DFT results

HISS gives TiCuAl$_2$ in P4/mmm, tetragonal a computed E$_g$ of 0.0 eV.
GGA-PBEsol gives HfTi$_3$Si$_2$C$_6$ in P3m1, trigonal (+1.5% biaxial strain parallel to (0001)) a computed E$_g$ of 0.9 eV.
r²SCAN predicts that RbScGeBr$_5$Cl in P1, triclinic (remark: doubtful) has a hole effective mass m$_h$* harmonically averaged over directions of 6.335 m_e.
WC predicts that Mg$_3$CdGe$_8$ in R$\bar{3}$m, rhombohedral has an average DOS within approximately ±0.4 eV of the Fermi level of 0.257 states/eV per atom.
GGA-PBEsol gives zinc aluminum sulfide in P$\bar{4}$2m, tetragonal an E$_f$ of -1.0 eV atom⁻¹.
PET-OMat-S (machine-learned potential) gives SrTaP$_2$O$_8$ in C2/m, monoclinic (at the lattice parameters of SrVP$_2$O$_8$) a wavenumber of the lowest-lying optical phonon at the Brillouin zone centre (negative if imaginary) of -39.19 cm⁻¹.
DD-RSH-CAM gives Na2ThBr6 in P-31m a computed direct band gap of 7.088 eV.
WC gives HfZrRh2As2 in R3m a hole effective mass m$_h$* harmonically averaged over directions of 0.309 m_e.